First-principles data

Calculations on BaCaTi<sub>2</sub>O<sub>6</sub> (#123) with PBEsol+U (remark: doubtful: it includes the strain energy of another functional's geometry) yield a ΔH<sub>mix</sub> relative to BaTiO<sub>3</sub> (Pm-3m) and CaTiO<sub>3</sub> (Pm-3m) of 9.331 meV per atom.